Simulation summary

Compound	Space group	Theory	Result
C5H12GaN	P21/c	r²SCAN+rVV10	average QTAIM atomic volume of N 10.4 Å³; average QTAIM atomic volume of H 7.9 Å³; average QTAIM atomic volume of Ga 14.0 Å³; average QTAIM atomic volume of C 8.0 Å³
CuYZn4	Pmma	r²SCAN	average QTAIM atomic volume of Y 16.1 Å³; average QTAIM atomic volume of Cu 15.2 Å³; average QTAIM atomic volume of Zn 16.9 Å³
Ga2Nb2Ta	P4/mbm	r²SCAN	average QTAIM atomic volume of Ta 18.4 Å³; average QTAIM atomic volume of Nb 15.8 Å³; average QTAIM atomic volume of Ga 16.5 Å³
Al3Nb2Pt	P63/mmc	r²SCAN	average QTAIM atomic volume of Nb 17.0 Å³; average QTAIM atomic volume of Pt 29.2 Å³; average QTAIM atomic volume of Al 10.1 Å³
CrIrO4	Cmmm	r²SCAN+U	average QTAIM atomic volume of Cr 7.5 Å³; average QTAIM atomic volume of Ir 11.4 Å³; average QTAIM atomic volume of O 10.6 Å³
CdSb2	P43212	r²SCAN+rVV10	average QTAIM atomic volume of Cd 27.9 Å³; average QTAIM atomic volume of Sb 39.0 Å³
C4HfNb2Sc	R3m	r²SCAN	average QTAIM atomic volume of Sc 9.0 Å³; average QTAIM atomic volume of Hf 10.9 Å³; average QTAIM atomic volume of Nb 11.0 Å³; average QTAIM atomic volume of C 13.2 Å³
C15H15Cl2N3O4	P-1	r²SCAN+rVV10	average QTAIM atomic volume of C 8.5 Å³; average QTAIM atomic volume of H 6.4 Å³; average QTAIM atomic volume of O 14.6 Å³; average QTAIM atomic volume of N 14.5 Å³; average QTAIM atomic volume of Cl 30.1 Å³
In2PtSr5	Pbam	r²SCAN	average QTAIM atomic volume of Sr 24.9 Å³; average QTAIM atomic volume of Pt 49.3 Å³; average QTAIM atomic volume of In 64.0 Å³
Ca2Pd6Te	C2/m	r²SCAN	average QTAIM atomic volume of Ca 13.6 Å³; average QTAIM atomic volume of Pd 20.5 Å³; average QTAIM atomic volume of Te 22.8 Å³
Ir6Ru2V	C2/m	r²SCAN	average QTAIM atomic volume of V 8.5 Å³; average QTAIM atomic volume of Ru 13.1 Å³; average QTAIM atomic volume of Ir 15.1 Å³
CaMgSn6	P4/mmm	r²SCAN	average QTAIM atomic volume of Ca 14.6 Å³; average QTAIM atomic volume of Mg 8.1 Å³; average QTAIM atomic volume of Sn 31.1 Å³